Simulation summary

| Crystal | Space group | Theory | Result |
|---|---|---|---|
| Rh2PdSn4 | C2/m, monoclinic | r2SCAN | mean Bader charge (Rh) -0.77 e; mean Bader charge (Pd) -0.60 e; mean Bader charge (Sn) 0.53 e |
| CuMnI4 | I-4, tetragonal | r²SCAN+U+rVV10 | mean Bader charge (Cu) 0.49 e; mean Bader charge (Mn) 1.15 e; mean Bader charge (I) -0.41 e |
| Cr2Ni9Zn | P4/mmm | r2SCAN | mean Bader charge (Cr) 0.86 e; mean Bader charge (Ni) -0.22 e; mean Bader charge (Zn) 0.31 e |
| Zr5IrCu4 | P4/mmm, tetragonal | r2SCAN | mean Bader charge (Zr) 1.37 e; mean Bader charge (Ir) -1.88 e; mean Bader charge (Cu) -1.24 e |
| La3ZrSb5 | P63/mcm | r²SCAN+rVV10 | mean Bader charge (La) 1.50 e; mean Bader charge (Zr) 1.35 e; mean Bader charge (Sb) -1.17 e |
| K2ZnGe2O6 | C222_1, orthorhombic | r2SCAN | mean Bader charge (K) 0.87 e; mean Bader charge (Zn) 1.32 e; mean Bader charge (Ge) 2.43 e; mean Bader charge (O) -1.32 e |
| Li14MgSi4 | I-42d, tetragonal | r2SCAN | mean Bader charge (Li) 0.84 e; mean Bader charge (Mg) 1.43 e; mean Bader charge (Si) -3.31 e |
| Ba2Pt4AuAs3 | P-4m2, tetragonal | r2SCAN | mean Bader charge (Ba) 1.34 e; mean Bader charge (Pt) -0.57 e; mean Bader charge (Au) -0.30 e; mean Bader charge (As) -0.03 e |